First-principles data

At the r2SCAN level, CeIr₂Ge₂ in P4/nmm shows a shortest Ir–Ge distance of 2.43 Å and a shortest Ce–Ir distance of 3.23 Å.